Simulation summary

r2SCAN+U gives rubidium iron molybdate (RbFeMo2O8) (space group P-3m1) a magnetization M of 0.00 μB per atom. r2SCAN meta-GGA predicts that CaScTiPt2 (space group I-4m2) has a mean Bader basin volume V_Bader of Ca of 14.7 Å^3, a mean Bader basin volume V_Bader of Sc of 11.3 Å^3, a mean Bader basin volume V_Bader of Ti of 12.4 Å^3 and a mean Bader basin volume V_Bader of Pt of 33.9 Å^3. r2SCAN meta-GGA gives VCoB (space group Cmcm) an ε2 at 0.5 eV excluding the intraband (Drude) term of 57, an ε2 at 0.75 eV excluding the intraband (Drude) term of 43, an ε2 at 1 eV excluding the intraband (Drude) term of 31, an ε2 at 1.25 eV excluding the intraband (Drude) term of 27, an ε2 at 1.5 eV excluding the intraband (Drude) term of 24 and an ε2 at 2 eV excluding the intraband (Drude) term of 23. r2SCAN+U gives Fe3Cr2Sn(PO4)6 (space group P1) a maximum ρλ over the transport axes of 986 ×10⁻¹⁶ Ω m² and a spin polarisation of the current of -56 %.